Simulation summary

Compound, Space group, Functional, per-atom electron population of the occupied Rb(4p) states, DOS-weighted average of E − E_VBM over occupied Rb 4p states [eV], per-atom electron population of the occupied Y(4d) states, DOS-weighted average of E − E_VBM over occupied Y 4d states [eV], per-atom electron population of the occupied Ac(6d) states, DOS-weighted average of E − E_VBM over occupied Ac 6d states [eV]
Rb3YAc2O6, "C2/m, #12", r2SCAN meta-GGA, 5.9, -10.23, 1.2, -1.46, 1.2, -1.56